| formula | functional | remark | result |
|---|---|---|---|
| trigonal Co2AlSi2(0001)/hexagonal InGaO3(0001) junction | r²SCAN+rVV10 | - | shortest interfacial contact distance 1.66 Å; interface dipole potential 0.262 eV |
| VZn/a-Al2O3 | r²SCAN with HSE06 band edges | a learned potential made the glass; doubtful | Schottky barrier Φ_p 4.50 eV |